[HSE06] β-Ga2O3 (space group #12), Cl at the O position adjacent to Ca at the Ga position, charge +1, spin 1/2, on the O site with 3 Ga at a mean 1.91 Å and the Ga site with 6 O at a mean 2.00 Å, about C1 symmetry, nucleus: O with 3 Ga at 1.83 to 1.95 Å, 2.97 Å from the atom with the most spin: principal ¹⁷O hyperfine value (smallest in size) = -0.07 MHz, principal ¹⁷O hyperfine value (middle in size) = -0.21 MHz, principal ¹⁷O hyperfine value (largest in size) = -14.5 MHz, core-polarization part of the isotropic ¹⁷O hyperfine coupling = 3.81 MHz
[HSE06] monoclinic ZrO2, Mn at the Zr position, charge +2, spin 1/2, about C1 symmetry, nucleus: O with 3 Zr at 2.06 to 2.14 Å, 5.3 Å from the atom with the most spin (remark: the ground state is unsure; may be spin-contaminated): principal ¹⁷O hyperfine value (smallest in size) = -1.34 MHz, principal ¹⁷O hyperfine value (middle in size) = -1.69 MHz, principal ¹⁷O hyperfine value (largest in size) = 33.9 MHz, core-polarization part of the isotropic ¹⁷O hyperfine coupling = -10.1 MHz
[HSE06] tetragonal SrTiO3 (space group I4/mcm), Ag on Ti's site, charge 0, spin 1/2, about C1 symmetry, nucleus: O with 1 Ti at 1.85 Å, 1 Ag at 2.11 Å and 2 Sr at 2.58 to 2.64 Å, 2.11 Å from the atom with the most spin (remark: this charge is never the stable one; some of the distortion may be the host's own): principal ¹⁷O hyperfine value (smallest in size) = -53.4 MHz, principal ¹⁷O hyperfine value (middle in size) = -53.4 MHz, principal ¹⁷O hyperfine value (largest in size) = -145 MHz, core-polarization part of the isotropic ¹⁷O hyperfine coupling = 26.2 MHz
[HSE06] baddeleyite-type HfO2, Ta at the Hf position adjacent to La at the Hf position, charge -1, spin 1/2, about C1 symmetry, nucleus: O with 1 Hf at 2.01 Å, 1 Ta at 2.02 Å and 1 La at 2.40 Å, 2.02 Å from the atom with the most spin: principal ¹⁷O hyperfine value (smallest in size) = -2.96 MHz, principal ¹⁷O hyperfine value (middle in size) = 8.05 MHz, principal ¹⁷O hyperfine value (largest in size) = 8.95 MHz, core-polarization part of the isotropic ¹⁷O hyperfine coupling = 1.03 MHz
[HSE06] HfSiO4 (space group I41/amd), Mn on Hf's site, charge -1, spin 2, about C2v symmetry, nucleus: O with 1 Si at 1.61 Å, 1 Hf at 2.07 Å and 1 Mn at 2.22 Å, 2.22 Å from the atom with the most spin, mean of 2 alike: principal ¹⁷O hyperfine value (smallest in size) = -6.34 MHz, principal ¹⁷O hyperfine value (middle in size) = -6.99 MHz, principal ¹⁷O hyperfine value (largest in size) = -12.5 MHz, core-polarization part of the isotropic ¹⁷O hyperfine coupling = 1.13 MHz
[HSE06] argutite (GeO2), Cu at the Ge position, charge 0, spin 3/2, about Cs symmetry, nucleus: O with 2 Ge at 1.97 to 2.02 Å and 1 Cu at 1.98 Å, 1.98 Å from the atom with the most spin: principal ¹⁷O hyperfine value (smallest in size) = -3.76 MHz, principal ¹⁷O hyperfine value (middle in size) = 15.1 MHz, principal ¹⁷O hyperfine value (largest in size) = -111 MHz, core-polarization part of the isotropic ¹⁷O hyperfine coupling = 41.2 MHz